Simulation summary

Calculations on C₁₆H₁₇NO [#4] with HSE06 yield a computed band gap of 5.01 eV.
With r2SCAN, we obtain for CaY3Ga2 [Pmc21] (remark: metallic, and in good metals electrons carry most of the heat) a bulk over shear modulus of 1.71, a longitudinal sound speed of 4.34 km/s, a transverse sound speed of 2.48 km/s, a mean sound speed of 2.76 km/s, a Debye temperature of 277 K and a minimum lattice thermal conductivity of 0.59 W/(m K).
Calculations on TiMnFeGe [#216] with r2SCAN yield a mean Bader basin volume (Ti) of 10.5 Å³, a mean Bader basin volume (Mn) of 12.9 Å³, a mean Bader basin volume (Fe) of 13.6 Å³ and a mean Bader basin volume (Ge) of 17.7 Å³.
With r2SCAN, we obtain for Ca₂Cu₁₅Ga₂ [#166] a mean Bader charge (Ca) of 1.40 e, a mean Bader charge (Cu) of -0.20 e and a mean Bader charge (Ga) of 0.10 e.
Calculations on Nb3Si2 [P4/mbm] with r2SCAN yield a states at the Fermi level of 0.66 per eV per atom.
Calculations on La6IrBr11 [C2/m] with r2SCAN+rVV10 yield an energy of formation of -2.05 eV/atom.
Calculations on Sc6Au2CO [Fm-3m] with r2SCAN yield a plasma frequency of 2.16 eV, a rms Fermi velocity of 1.47 ×10⁵ m/s, a resistivity times mean free path of 21.7 ×10⁻¹⁶ Ω m² and a spin polarisation of current of -7 %.
With r2SCAN, we obtain for LaNp4O12 [C2/m] a volume of 17.2 Å³/atom.